Calculated properties

BaZnGaSn2 (#119) was studied in r2SCAN, where its cell volume per atom equals 26.9 Å³/atom.